formula; symmetry; case; method; result
Ca2Ti2SnO8; C2/m; (110) surface, 10.5 Å film; r2SCAN; electron affinity 2.90 eV
tetragonal nickel gallium silicide Ni₂GaSi; #123; -; MS-PBEl; "density of states within about 0.2 eV of the Fermi level 0.239 states/eV per atom; mean Fermi velocity 7.996 10⁵ m/s"